formula; case; functional; remark; electron affinity χ [eV]
SnZnS2; 2D sheet; DFT-PBE; doubtful; 4.60